Calculations on Ge₂HfO₈Zr (No. 5) with HSE06@PBE yield a computed largest spacing between adjacent energy levels near the Fermi level of 6.137 eV and a computed E_LUMO − E_HOMO of 6.137 eV. With PBEsol, we obtain for fcc elemental tin (110) (8.4 Å film) a DOS within ~0.2 eV of EF of 0.647 states/eV per atom. Calculations on a neutral missing B atom in yttrium nickel borocarbide (YNi₂B₂C) (No. 139) (30-atom cell) with PBEsol yield a DOS within ~0.4 eV of EF of 0.323 states/eV per atom. With PBEsol, we obtain for GeSiZr (No. 43) a computed band gap Eg of 0.0 eV. Calculations on BrCa₂Cl₃ (112̄0) (No. 187) (7.1 Å film) with r2SCAN yield an E_vac − E_VBM of 6.6 eV. Calculations on AlAs₆Ga₃In₂ (No. 5) with PBE+D3 (remark: doubtful: it includes the strain energy of another functional's geometry) yield a ΔEf of -0.3 eV per atom. With PBEsol, we obtain for CsF₆KSi (No. 216) a CBM effective mass of 0.54 m₀. With LAK, we obtain for Sb at the Ge position in a sheet of CrGeTe₃ (1 in 6) (remark: doubtful) an electron affinity (EA) of 4.8 eV. With PBE, we obtain for CN₂Nb₃ (010) (No. 71) (4.4 Å film) a mean NN distance of 2.154 Å, a film thickness t from the outermost nuclear positions of 2.674 Å and a minimum atomic pair distance r_min of 2.127 Å. Calculations on wurtzite magnesium selenide (112̄0) (10.6 Å film) with HSE06@PBE yield an E_vac − E_VBM of 6.8 eV. With SevenNet-0 (machine-learned potential), we obtain for 2H-CuGaO₂ (101̄0) (No. 194) (5.2 Å film) a specific surface energy of 0.5 J m⁻². Calculations on the (110) surface of rock-salt SnTe (Fm-3m) (11.3 Å film) with revPBE (remark: doubtful: it includes the strain energy of another functional's geometry) yield a specific surface energy of 0.2 J m⁻².